Calculated properties

Task: estimate the r2SCAN + SOC result for Hg3Tl [Pm-3m] (r2SCAN structure).
Answer: mean Fermi velocity 12.6 ×10⁵ m/s